{"formula": "Sr7SiN6", "sg": "Pbcn", "xc": "HSE06, with r2SCAN's spin-orbit correction", "calculated band gap in the photodiode [eV]": 2.20}
{"formula": "Ca₄MgAl₂Si₃O₁₄(1 0 1) surface", "sg": "P1", "xc": "r²SCAN", "surface energy [J/m²]": 1.23}
{"formula": "SnSi₂O₆", "sg": "C2/c", "xc": "r²SCAN", "remark": "without LO-TO splitting", "highest zone-center phonon [cm⁻¹]": 1119}
{"formula": "Pt₃Se₄", "sg": "P2/m", "xc": "r²SCAN", "magnetic moment [μB per atom]": 0.00}
{"formula": "InSbTe₃", "sg": "R3m", "xc": "r2SCAN+rVV10", "remark": "without LO-TO splitting", "highest zone-center phonon [cm⁻¹]": 194}
{"formula": "CuHg₂AlS₄", "sg": "I4̄", "case": "temperature: 300", "xc": "PBEsol", "lattice thermal conductivity in its best direction at 300 K by the Boltzmann equation in PBEsol [W/(m K)]": 1.24, "mean lattice thermal conductivity with one isotope of each element at 300 K by the Boltzmann equation in PBEsol [W/(m K)]": 1.22, "share of the heat-carrying phonons' scattering that is by four-phonon collisions at 300 K by the Boltzmann equation in PBEsol [%]": 34.5, "free path beyond which half of the heat is carried at 300 K by the Boltzmann equation in PBEsol [nm]": 57.4, "lattice thermal conductivity along a at 300 K by the Boltzmann equation in PBEsol [W/(m K)]": 1.24, "lattice thermal conductivity along b at 300 K by the Boltzmann equation in PBEsol [W/(m K)]": 1.24}
{"formula": "HfZr3N4", "sg": "R-3m", "xc": "PBEsol", "shear modulus [GPa]": 162, "Young's modulus [GPa]": 406}
{"formula": "ZnInAlS4", "sg": "I-4", "case": "temperature: 300, mass of: Zn, mass: 107.9", "xc": "Boltzmann equation in r2SCAN+rVV10, with Zn's mass set to 107.9", "share of the lattice thermal conductivity that is tunnelling between modes at 300 K by the Boltzmann equation in r2SCAN, with one element's mass changed [%]": 0.66, "share of the heat-carrying phonons' scattering that is by four-phonon collisions at 300 K by the Boltzmann equation in r2SCAN, with one element's mass changed [%]": 9.4, "free path beyond which half of the heat is carried at 300 K by the Boltzmann equation in r2SCAN, with one element's mass changed [nm]": 155.8, "lattice thermal conductivity along a at 300 K by the Boltzmann equation in r2SCAN, with one element's mass changed [W/(m K)]": 9.33, "lattice thermal conductivity along b at 300 K by the Boltzmann equation in r2SCAN, with one element's mass changed [W/(m K)]": 9.33, "lattice thermal conductivity along c at 300 K by the Boltzmann equation in r2SCAN, with one element's mass changed [W/(m K)]": 10.70}
{"formula": "Pt₅Cu₂Ge", "sg": "Cmmm", "xc": "r²SCAN", "volume [Å³ per atom]": 14.3}
{"formula": "Pt₅HgP", "sg": "P4/mmm", "xc": "PBEsol", "density [g/cm³]": 18.32, "states at Fermi level [per eV per atom]": 0.45}
{"formula": "ZnInPSe", "sg": "R3m", "case": "temperature: 300", "xc": "PBEsol", "lattice thermal conductivity along c at 300 K by the Boltzmann equation in PBEsol [W/(m K)]": 13.45}
{"formula": "Cd₃ZnSe₄", "sg": "I4̄2m", "xc": "HSE06", "calculated band gap [eV]": 1.65}